{"formula": "aqueous-phase hydrolysis of the Sc-O linkage by H3O⁺ in the ScCl2(H2O)-OSc(OH)2(H2O) cluster representing Sc2O3", "case": "with 3 extra water molecules treated explicitly, 1 mol L⁻¹ etchant, via hydrolysis", "xc": "ωB97M-V/SMD//B3LYP-D4", "remark": "this method missed its lab check; the metal has fewer neighbors than in many solids, so may react far more easily than its film; the metal may hold too few waters; ωB97M-V's barriers on metals are below measured ones; forms with a further bridge, which can be much lower, were left out", "Gibbs energy barrier at 25 °C (largest rise from the reactants or any minimum reached first) [kJ/mol]": 59.2, "log10 of the Eyring rate per bond in s⁻¹ (25 °C, 1 mol/L of etchant)": 2.4}
{"formula": "aqueous cleavage of the Si-Si bond of SiF-Si at a corner of a ten-atom cage cut from silicon and capped with H, as on a (111) face (a cluster model of silicon) by F⁻ with NH4⁺", "case": "reactants plus 3 explicit H2O, preformed etchant complex conc. 1 M, associative mechanism", "xc": "ωB97M-V/SMD//B3LYP-D4", "remark": "this method missed its lab check; B3LYP-D4 and ωB97M-V disagree, so the saddle may be misplaced", "Gibbs energy barrier at 25 °C (largest rise from the reactants or any minimum reached first) [kJ/mol]": 74.0, "log10 of the Eyring rate per bond in s⁻¹ (25 °C, 1 mol/L of preassociated etchant)": -0.2}
{"formula": "H3PO4-assisted hydrolysis of the Si–N bond in the SiCN cluster model SiF3-N(CH3)2 in aqueous solution", "case": "3 additional explicit H₂O, etchant at 1 mol L⁻¹, associative reaction path", "xc": "r2SCAN-D4/SMD//B3LYP-D4", "remark": "this method missed its lab check; rough, as its top isn't a saddle; ωB97M-V's Si-N barriers are far below those from measured etch rates", "Gibbs energy barrier at 25 °C (largest rise from the reactants or any minimum reached first) [kJ/mol]": 59.2, "log10 of the Eyring rate per bond in s⁻¹ (25 °C, 1 mol/L of etchant)": 2.4}
{"formula": "solution-phase oxidation by HO2⁻ of the Ge–Si linkage in Ge(GeH3)(SiH3)(OH)–SiH3 (a cluster mimicking SiGe, with water as solvent)", "case": "+3 explicit H₂O, c(etchant) = 1 mol/L, stepwise oxidation, alternative to the most favorable path found", "xc": "r2SCAN-D4/SMD//B3LYP-D4", "remark": "this method missed its lab check; ωB97M-V's barriers for Ge and SiGe are far above those from measured etch rates", "Gibbs energy barrier at 25 °C (largest rise from the reactants or any minimum reached first) [kJ/mol]": 20.5}
{"formula": "Si-O bond cleavage in SiF3-OSiH3 by H2O(aq) aided by AcOH, with SiF3-OSiH3 as a model cluster for SiO2", "case": "3 additional explicit waters, etchant concentration 1 mol/L, associative mechanism, alternative to the lowest-energy path located", "xc": "ωB97M-V/C-PCM//B3LYP-D4", "remark": "this method missed its lab check; rough, as a constrained structure stands in for a saddle", "Gibbs energy barrier at 25 °C (largest rise from the reactants or any minimum reached first) [kJ/mol]": 37.9}
{"formula": "aqueous-phase oxidation of the Ge-H bond in the Ge(GeH3)2(OH)-H cluster model of Ge by the HO2⁻ anion", "case": "extra explicit H2O: 3, etchant: 1 mol/L, mechanism: one-step oxidation", "xc": "ωB97M-V/C-PCM//B3LYP-D4", "remark": "this method missed its lab check; probably too high, as this functional overestimates saddles with a long O-O bond; ωB97M-V's barriers for Ge and SiGe are far above those from measured etch rates", "Gibbs energy barrier at 25 °C (largest rise from the reactants or any minimum reached first) [kJ/mol]": 109.0, "log10 of the Eyring rate per bond in s⁻¹ (25 °C, 1 mol/L of etchant)": -6.3}
{"formula": "reaction of HF with Si(GeH3)(SiH3)(OH)–GeH3 (model compound for SiGe) that cleaves the Si–Ge linkage in aqueous solution", "case": "3 additional explicit waters, etchant concentration 1 mol/L, associative mechanism, alternative to the lowest-energy path located", "xc": "ωB97M-V/SMD//B3LYP-D4", "remark": "this method missed its lab check; rough, as a constrained structure stands in for a saddle; ωB97M-V's barriers for Ge and SiGe are far above those from measured etch rates", "Gibbs energy barrier at 25 °C (largest rise from the reactants or any minimum reached first) [kJ/mol]": 75.0}
{"formula": "Si–O bond scission by water in the aqueous phase for silicon oxynitride modeled as the Si(OH)3-OSi(NH2)3 cluster", "case": "3 additional explicit water molecules, pure water, associative pathway, not the lowest one found", "xc": "r2SCAN-D4/SMD//B3LYP-D4", "remark": "this method missed its lab check", "Gibbs energy barrier at 25 °C (largest rise from the reactants or any minimum reached first) [kJ/mol]": 71.7}
{"formula": "splitting of the Si–N linkage of Si(OSiH3)2(NH2)-NHSiH3 (a molecular model of silicon oxynitride) by the H2F3⁻ anion in aqueous media", "case": "extra explicit H2O: 3, etchant: 1 M, path: second alternative to the lowest found, mechanism: associative", "xc": "ωB97M-V/SMD//B3LYP-D4", "remark": "this method missed its lab check; ωB97M-V's Si-N barriers are far below those from measured etch rates", "Gibbs energy barrier at 25 °C (largest rise from the reactants or any minimum reached first) [kJ/mol]": 50.8}
{"formula": "Sc–O bond cleavage by HCl in the scandium silicate cluster model Sc(OH)2(H2O)-OSi(OH)3 in aqueous solution", "case": "1 M pre-complexed etchant, +3 explicit H2O, new metal-ligand bond forms first", "xc": "ωB97M-V/C-PCM//B3LYP-D4", "remark": "this method missed its lab check; the metal has fewer neighbors than in many solids, so may react far more easily than its film; the metal may hold too few waters; ωB97M-V's barriers on metals are below measured ones; forms with a further bridge, which can be much lower, were left out", "Gibbs energy barrier at 25 °C (largest rise from the reactants or any minimum reached first) [kJ/mol]": 61.6, "log10 of the Eyring rate per bond in s⁻¹ (25 °C, 1 mol/L of preassociated etchant)": 2.0}
{"formula": "oxidation of the Si–H bond in the silicon cluster model Si(SiH3)3–H by peracetic acid in water", "case": "extra explicit H2O: 3, etchant: 1 mol/L, mechanism: one-step oxidation", "xc": "r2SCAN-D4/SMD//B3LYP-D4", "remark": "this method missed its lab check; another saddle is lower in this method", "Gibbs energy barrier at 25 °C (largest rise from the reactants or any minimum reached first) [kJ/mol]": 95.1, "log10 of the Eyring rate per bond in s⁻¹ (25 °C, 1 mol/L of etchant)": -3.9}
{"formula": "Ge–O bond cleavage in Ge(OH)3-OGe(OH)3 (a cluster model of GeO2) by OH⁻ in aqueous solution", "case": "6 additional explicit H₂O, etchant at 1 mol L⁻¹, associative reaction path", "xc": "LC-ωPBE-D3(BJ)/SMD//B3LYP-D4", "remark": "this method missed its lab check", "Gibbs energy barrier at 25 °C (largest rise from the reactants or any minimum reached first) [kJ/mol]": 19.3, "log10 of the Eyring rate per bond in s⁻¹ (25 °C, 1 mol/L of etchant)": 9.4}